Computed values

HSE06-D3//r2SCAN+rVV10 predicts that Si2H6 adsorbed on Cl-terminated Si(111), with one Cl on each top Si atom (coverage 0.87 per nm², reacted: split into SiH3 (on Si) and SiH3Cl (with Cl from the surface, unbound), 1 Si-Si bond opened) (remark: not checked against measurements; other products may be lower) has a reactive adsorption energy E_ads vs. gas-phase adsorbate (more negative = stronger binding) of -0.62 eV. PBEsol ΔSCF on r2SCAN+rVV10 geometries gives a Hf atom (in a molecule with no bond to the surface; bonded to O and 11 C) of intact adsorbed Hf(MeCp)2Me(OMe) on (101)-oriented α-cristobalite SiO2 with surface concentrations of 2.4 × 10¹⁴ OSi(CH3)3/cm² and 2.4 × 10¹⁴ OH/cm² (adsorbed at an areal density of 0.61/nm²) (remark: not checked against measurements; one of several forms of this termination; less sure for a transition metal in a compound) a core-level Hf 4f7/2 binding-energy shift (relative to Hf bonded to O and 11 C in gaseous Hf(MeCp)2Me(OMe)) of -0.76 eV. rev-vdW-DF2 gives an adsorbed nickel cluster of 5 atoms on single-layer MoTe2 (most stable structure located, not reacted with the substrate) (remark: the same calculation in r2SCAN+rVV10 missed its lab check; an atom lies within the surface; rests on an intact structure that is metastable against reacting with the surface) an energy per atom relative to the bulk metal of 1.51 eV. r2SCAN ΔSCF gives the metal atom (of those within 4 Å) whose 1s level changes most at an O vacancy (charge +2) in InGaZnO4 (amorphous, quench rate = 3 K/ps) (remark: not checked against measurements; a learned potential made the glass; some sites aren't minima in HSE06; most sites include a lasting rearrangement of the glass) a 1σ spread of the Ga 2p core-level binding-energy shift over 11 sites where that atom is Ga of 0.56 eV. r2SCAN with semicore states predicts that a Zn atom (bonded to 4 O at 1.96 to 2.09 Å) in amorphous In-Ga-Zn oxide (In:Ga:Zn = 2:3:1) (defect-free, quenched sample 7) (remark: such values missed their lab check; a learned potential made the glass) has a ⁶⁷Zn C_Q of 10.7 MHz. r²SCAN gives a Ga atom (bonded to 4 O and 1 H; to 5 O without the defect; 1.92 Å from the defect) at an O vacancy holding two H (charge 0; as two H on metals; the missing O was bonded to 2 In and 2 Ga; nearest metals Ga at 2.2 Å, Ga at 2.2 Å, In at 2.3 Å, In at 2.8 Å and In at 3.4 Å) in amorphous In-Ga-O with In:Ga = 1:1 (remark: not checked against measurements; a learned potential made the glass; with the core hole its sign may differ) an initial-state contribution to the Ga 1s binding energy shift from the average over Ga atoms in the defect-free film of 0.54 eV and a defect-induced initial-state shift in the Ga 1s binding energy of the same atom of 0.45 eV. r2SCAN+rVV10 gives a ferroelectric Pca2_1 HfO2(001) film sandwiched between Ti-terminated TiN(111) electrodes under short-circuit conditions (8 cation planes thick, rock-salt TiN strained to fit the film, abrupt single-domain model, polarization counted from cubic fluorite, with 1/2 F added for each outermost cation at its top interface, polarized toward the top interface, at the interface that the polarization points away from) (remark: not checked against measurements) a density of atomic contacts across the interface between film-side O and electrode-side Ti of 22.9 per nm², a smallest interatomic separation between film-side O and electrode-side Ti of 2.07 Å, an average O(film)–Ti(electrode) contact distance of 2.16 Å, a density of atomic contacts across the interface between film-side Hf and electrode-side Ti of 26.7 per nm², a smallest interatomic separation between film-side Hf and electrode-side Ti of 2.91 Å and an average Hf(film)–Ti(electrode) contact distance of 3.42 Å. PBE0-D4//rev-vdW-DF2 predicts that the sublimation 1/2 Al2(hmds)2(Me)2(NH2)2(s) → AlC7H23N2Si2(g) (hypothetical P21/c molecular crystal with 2 formula units in the primitive cell, packing taken from the Ga analog) (remark: the same calculation in rev-vdW-DF2 missed its lab check on differences between like compounds) has a magnitude of the static lattice energy (vibrations neglected) of 186.8 kJ/mol and a Δ_subH at 298 K of 179.2 kJ/mol. PW6B95-D3(BJ)//ωB97X-D3(BJ) gives an intermediate of the gas-phase ligand exchange NiCl2 + Ga(CH3)3 → Ni(CH3)Cl + Ga(CH3)2Cl (triplet, with both the old and the new bonds) (remark: not checked against measurements) a ΔH_298 with respect to the isolated reactants of -91.3 kJ/mol. r2SCAN on HSE06 geometries gives the (F_O–F_O) defect complex in sinoite (Si2N2O) (charge -1, spin 1/2, about Cs symmetry, nucleus: Si with 1 O at 1.64 Å and 3 N at 1.72 to 1.73 Å, 3.03 Å from the atom with the most spin, mean of 2 alike) (remark: this charge is never the stable one; the isotropic part lacks core polarization) a Fermi-contact hyperfine coupling a for silicon-29 of -30.7 MHz and a b(²⁹Si) (A∥ = a + 2b) of -1.75 MHz. LAK on r2SCAN geometries predicts that a Zn atom (bonded to 5 O; 3.73 Å from the defect) at interstitial H (charge -1; as H on metal; nearest metals Zn at 1.6 Å, In at 1.9 Å, Ga at 3.4 Å, Zn at 3.5 Å and Zn at 3.5 Å) in amorphous In-Ga-Zn oxide (In:Ga:Zn = 2:1:2) (remark: such values missed their lab check; a learned potential made the glass; usually not the lowest form at this charge) has a ⁶⁷Zn C_Q of 13.9 MHz. LDA on r2SCAN+rVV10 geometries gives a shorted metal-ferroelectric-metal structure of Pca2_1 Hf0.5Zr0.5O2(111) with Ru(0001) as top and bottom electrodes (6 cation planes thick, ordered alloy, hcp Ru strained to fit the film, abrupt single-domain model, polarization counted from cubic fluorite, with In in place of all the outermost cations and 1/2 O removed for each outermost cation at its top interface, at the bottom electrode) (remark: the same calculation in r2SCAN+rVV10 missed its lab check; includes any change in the interface's bonding) a ΔΦB for electrons (P away from electrode − P toward electrode) of -0.10 eV.